Crystal & Symmetry & Theory & Remark & Result \\
\hline
CoPt2 & Cmcm, No. 63 & DFT-r2SCAN & - & nearest neighbours (Co–Pt) 2.64 Å \\
Ca2AcSnN & P4/mmm, No. 123 & r2SCAN+rVV10 & - & plasma frequency 0.88 eV; rms Fermi velocity 5.55 ×10⁵ m/s; resistivity times mean free path 381 ×10⁻¹⁶ Ω m²; lowest plasma frequency 0.39 eV; highest plasma frequency 1.04 eV; resistivity times mean free path along best axis 280 ×10⁻¹⁶ Ω m² \\
C11H16Cl2N2OPdS & P-1, No. 2 & r2SCAN+rVV10 & - & formation energy -0.19 eV per atom \\
Sc8C3NSe3 & R-3m & DFT-r2SCAN & - & unscreened plasma energy of free electrons 2.43 eV; least unscreened plasma energy over polarisations 1.70 eV; lowest plasmon 1.06 eV; width of clear window above plasmon 0.00 eV; sunlight absorbed by an opaque piece 66 %; daylight through a 10 nm film 43 % \\
AgZn2Al & Pmm2, No. 25 & DFT-r2SCAN & - & reflectance (450 nm) 80 %; reflectance (550 nm) 79 %; reflectance (633 nm) 78 %; reflectance (650 nm) 78 % \\
Ir2PdZn8 & Immm, No. 71 & DFT-r2SCAN & - & states at the Fermi level 0.28 per eV per atom \\
LaMg5Rh2 & Immm & DFT-r2SCAN & - & field gradient Vzz (La) 9.42 ×10²¹ V/m²; field gradient's asymmetry (La) 0.28; quadrupole coupling size (La) 46.9 MHz; highest NQR line (La) 9.97 MHz; field gradient Vzz (Rh) -4.72 ×10²¹ V/m²; field gradient's asymmetry (Rh) 0.33 \\
Bi2NiSnO6 & P21/c & r2SCAN+U & - & energy above hull 61 meV/atom; density 9.05 g/cm³; formation energy with spin-orbit coupling -1.379 eV/atom \\
La6Ge2TeSe3 & C2/m, No. 12 & r2SCAN+rVV10 & metallic, and in good metals electrons carry most of the heat & bulk over shear modulus 1.76; longitudinal sound speed 4.32 km/s; transverse sound speed 2.45 km/s; mean sound speed 2.73 km/s; Debye temperature 261 K; minimum lattice thermal conductivity 0.53 W/(m K) \\
Pb6(BAs4O16)(AsO4) & P-4, No. 81 & DFT-r2SCAN & - & field gradient Vzz (B) 0.00 ×10²¹ V/m² \\
La2IrSn & Cmcm, No. 63 & DFT-r2SCAN & - & absorption of a small sphere in water (400 to 700 nm) 15 μm²/μm³; absorption of a small sphere in water (700 to 1350 nm) 7.0 μm²/μm³ \\
Ba2Mg12Zn5 & R-3m, No. 166 & DFT-r2SCAN & - & permittivity at 633 nm (ε1) -21; permittivity at 633 nm (ε2) 21 \\
Cs2NaNbOF5 & I4mm, No. 107 & DFT-r2SCAN & - & electron mass (in the ab plane) 28 m_e; electron mass (along c) 14 m_e \\
LiBaAsF6 & P312, No. 149 & DFT-r2SCAN & - & mean Bader basin volume (Li) 3.0 Å³; mean Bader basin volume (Ba) 26.3 Å³; mean Bader basin volume (As) 11.0 Å³; mean Bader basin volume (F) 16.5 Å³ \\
Hg3ZrSe2Cl6 & P21/c, No. 14 & r2SCAN+rVV10 shifted to the HSE06 gap & - & refractive index at 589 nm (nearly perpendicular to the bc plane) 2.22; refractive index at 589 nm (at 8° from c) 2.34; refractive index at 589 nm (along b) 2.35 \\
Li2TaNbRu2Si2 & P-4m2, No. 115 & DFT-r2SCAN & - & hole mass (in the ab plane) 0.66 m_e; hole mass (along c) 0.63 m_e \\